Simulation summary

PBEsol on HSE06 geometries predicts that a nearest-neighbor Mg(Si)–Cu(i) pair in α-quartz silicon(IV) oxide [P3221] (defect charge +2, electron spin 3/2, point symmetry ~C1) has a spin population summed over all Cu atoms of 0.64 electrons, a spin population summed over all Mg atoms of 0.00 electrons, a spin population summed over all O atoms of 2.38 electrons and a spin population summed over all Si atoms of -0.02 electrons.